r²SCAN predicts that Au3 Hf1 Rh1 Ti1 [P4mm] has an electronic density of states near the Fermi level (within about 0.2 eV) of 0.624 states/eV per atom. revTPSS gives Pt5 Yb1 [P6/mmm] an electronic density of states near the Fermi level (within about 0.2 eV) of 0.586 states/eV per atom. MGGAC predicts that Ir1 Ni1 Sn8 [C222] (remark: doubtful) has an electronic density of states near the Fermi level (within about 0.2 eV) of 0.310 states/eV per atom. PBEsol gives Hf3 Y4 [I4/mmm] (+1% equibiaxial strain in (001)) (remark: doubtful: the average over energy may be far from the value at the Fermi level itself, and can even change the other way) an electronic density of states near the Fermi level (within about 0.2 eV) of 1.561 states/eV per atom. r²SCAN predicts that Au1 Bi1 Pb1 [P3m1] has an electronic density of states near the Fermi level (within about 0.2 eV) of 0.433 states/eV per atom and a mean magnitude of the group velocity on the Fermi surface of 9.925 10⁵ m/s. rSCAN gives Au1 La2 Si2 Zn1 [P-6m2] an electronic density of states near the Fermi level (within about 0.2 eV) of 0.736 states/eV per atom. PBEsol predicts that TaNbMo8 [P4/m] (-1% biaxial strain in the (100) plane) has an electronic density of states near the Fermi level (within about 0.2 eV) of 0.508 states/eV per atom, a ΔE vs. the undeformed cell of 4.418 meV per atom and an avg. in-plane stress (+ = tension) of -4.532 GPa. HSE06 predicts that Hf1 Ni1 Pt2 [I4/mmm] has an electronic density of states near the Fermi level (within about 0.2 eV) of 0.301 states/eV per atom, a mean magnitude of the group velocity on the Fermi surface of 6.138 10⁵ m/s, an arithmetic mean of the Voigt and Reuss shear moduli of 99.79 GPa, a Young's modulus (Voigt–Reuss–Hill average) of 261.3 GPa, a stiffness matrix element C11 of 308.9 GPa and a stiffness matrix element C12 of 184.7 GPa. TASK gives S1 Sn1 Zn1 [P3m1] an electronic density of states near the Fermi level (within about 0.2 eV) of 0.304 states/eV per atom and a mean magnitude of the group velocity on the Fermi surface of 8.787 10⁵ m/s. TPSS gives MoRh6Sn [P4/mmm] (+2% biaxial strain in the (001) plane) an electronic density of states near the Fermi level (within about 0.2 eV) of 0.654 states/eV per atom. r²SCAN gives Bi1 Mg6 N1 Sb1 [F-43m] (+2% equibiaxial strain in (001)) an electronic density of states near the Fermi level (within about 0.2 eV) of 0.382 states/eV per atom, a ΔE vs. the undeformed cell of 1.129 meV per atom and an avg. in-plane stress (+ = tension) of 0.655 GPa. r²SCAN predicts that Cr1 Ga3 [I4/mmm] (in the CrAl3 lattice) has an electronic density of states near the Fermi level (within about 0.2 eV) of 0.313 states/eV per atom, a spin polarization ratio near the Fermi energy of -7.29 % and a highest spin moment of any atom of 2.946 Bohr magnetons. HSE06 predicts that B1 Ti1 [Pnma] (+1.5% uniaxial strain parallel to [100]) has an electronic density of states near the Fermi level (within about 0.2 eV) of 0.336 states/eV per atom, a ΔE vs. the undeformed cell of 3.199 meV per atom and an axial stress under uniaxial loading (tensile positive) of 6.447 GPa. PBEsol gives TiMo2Al2 [P4/mbm] an electronic density of states near the Fermi level (within about 0.2 eV) of 0.386 states/eV per atom, an arithmetic mean of the Voigt and Reuss shear moduli of 109.6 GPa, a Young's modulus (Voigt–Reuss–Hill average) of 272.5 GPa, a stiffness matrix element C11 of 294.7 GPa, a stiffness matrix element C12 of 118.8 GPa and a stiffness matrix element C13 of 113.8 GPa. LDA predicts that Ba1 Bi1 S1 Se1 [R3m] (in the CaBiSeS lattice) has an electronic density of states near the Fermi level (within about 0.2 eV) of 0.503 states/eV per atom and a mean magnitude of the group velocity on the Fermi surface of 4.661 10⁵ m/s. PBEsol gives Al2 Ir1 [Fm-3m] (+2% [111] uniaxial strain, lateral dimensions fixed) an electronic density of states near the Fermi level (within about 0.2 eV) of 0.428 states/eV per atom, a mean magnitude of the group velocity on the Fermi surface of 8.321 10⁵ m/s, a ΔE vs. the undeformed cell of 4.163 meV per atom and an axial stress under uniaxial loading (tensile positive) of 4.130 GPa. sX-LDA gives Ag1 Al5 Ti4 [P4/mmm] an electronic density of states near the Fermi level (within about 0.2 eV) of 0.468 states/eV per atom. SCAN+rVV10 gives Fe1 Nb2 V3 [R-3m] (-1.6% equibiaxial strain in (0001)) an electronic density of states near the Fermi level (within about 0.2 eV) of 0.879 states/eV per atom. r2SCAN+D3(BJ) predicts that S4 Se2 Ta1 W2 [P3m1] (+0.75% equibiaxial strain in (0001)) has an electronic density of states near the Fermi level (within about 0.2 eV) of 0.271 states/eV per atom, a ΔE vs. the undeformed cell of 1.757 meV per atom and an avg. in-plane stress (+ = tension) of 1.976 GPa. PBEsol+SOC predicts that Co1 Li1 Rb1 Se2 [I-4m2] (in the RbLiCdSe2 lattice) has an electronic density of states near the Fermi level (within about 0.2 eV) of 0.546 states/eV per atom, a highest spin moment of any atom of 2.237 Bohr magnetons and a largest single-atom μ_orb (magnitude) of 0.165 Bohr magnetons. PBEsol gives Co2 Ge2 Hf1 [I4/mmm] an electronic density of states near the Fermi level (within about 0.2 eV) of 0.601 states/eV per atom. LDA predicts that As4 Be1 Pb1 Sn2 [I-4] has an electronic density of states near the Fermi level (within about 0.2 eV) of 0.507 states/eV per atom. r²SCAN gives As3 In5 N1 Sb1 [R3m] an electronic density of states near the Fermi level (within about 0.2 eV) of 0.088 states/eV per atom. optB88-vdW predicts that Al2 Ta1 Ti2 W3 [C2] has an electronic density of states near the Fermi level (within about 0.2 eV) of 1.157 states/eV per atom.